Simulation summary

Within DFT-PBEsol, interstitial O atom in a TiN(111)/amorphous HfO2/TiN(111) structure with 5.2 O/nm² added (2.5 Å into the electrode, measured from interface 1, 8.6×10¹³/cm²) (remark: one site in one model; only metastable here; includes a wider rearrangement of the stack; the oxide holds a little charge at the Fermi level; only its sign was checked against measurements) is found to have a shift in electron barrier height (positive if the EWF increases) of -0.04 eV.